DFT results

[MS-PBEl] UB12 (Fm-3m), (001) surface, 11.1 Å film: calculated energy band gap = 0.00 eV [lab value: bulk UB12 (cubic UB12 type, Fm-3m): band gap 0 eV (a metal, no gap)]
[DFT-r2SCAN] Ta-Mo compound TaMo3 (No. 123), tungsten at the molybdenum position (site 1 of 4), 1-in-24 replacement: N(E) within ~0.4 eV of EF = 0.500 states/eV per atom
[DFT (LDA)] LiGeBiTe3 (No. 156) (remark: doubtful: it includes the strain energy of another functional's geometry): E_form = -0.36 eV per atom
[PET-OMat-S (machine-learned potential)] Ti-Cu-Al compound TiCu2Al (No. 225), gallium at the aluminum position, 1-in-8 replacement: energy of substitution = 0.30 eV
[DFT-PBEsol] Fe-Sn compound FeSn2 (No. 140), rhenium at the iron position, 1-in-8 replacement (remark: not the ground state): energy of substitution = 0.56 eV
[SCAN+rVV10] Sr4Sb2O (I4mm), (100) surface, 4.9 Å film: calculated min. direct gap = 0.903 eV
[DFT-HSE06] gold copper silicide Au2Cu8Si (No. 12), (100) surface plane, 19.0 Å thick: vacuum work function = 4.45 eV
[r²SCAN+D3(BJ)-ATM] potassium sodium tantalum oxide KNaTa2O6 (No. 38), neutral sodium-on-potassium antisite, 40-atom simulation cell, with respect to the elemental phases: formation energy E_f = 0.34 eV
[MACE-MPA-0 (machine-learned potential)] Pt-Au-Cu compound Pt6AuCu5 (No. 71), (001) surface plane, 11.6 Å thick: surface formation energy = 1.81 J m⁻²
[DFT (LDA)] Zr (No. 225), neutral lattice vacancy, calculated in a cell of 27 atoms: N(E) within ~0.4 eV of EF = 1.468 states/eV per atom
[DFT-r2SCAN] Ga7BAs4Sb4 (No. 1), neutral missing gallium atom (site 1 of 7), calculated in a cell of 32 atoms: average outward relaxation of the first-neighbor shell around the defect = -0.312 Å, largest atomic shift in the host crystal = 0.449 Å
[DFT-PBEsol] titanium rhodium nickel boride Ti2Rh4Ni2B (No. 139), vanadium at the titanium position, 1-in-8 replacement: N(E) within ~0.4 eV of EF = 0.575 states/eV per atom
[r²SCAN+rVV10] V-W-Mn compound V4W3Mn (No. 123), (110) surface plane, 8.5 Å thick: calculated energy band gap = 0.00 eV
[DFT-PBEsol] Y-Hf-Ir compound YHfIr2 (No. 123), (110) surface plane, 6.8 Å thick: surface formation energy = 1.72 J m⁻²
[DFT-PBEsol] KNaCdSnS4 (I-4), (100) surface, 7.0 Å film: EA = 3.97 eV
[DFT (LDA)] calcium ruthenium oxide Ca2Ru2O7 (No. 74) (remark: doubtful): N(E) within ~0.4 eV of EF = 0.610 states/eV per atom, spin polarization near the Fermi level = 5.26 %, maximum spin magnetic moment on a single atom = 1.001 μ_B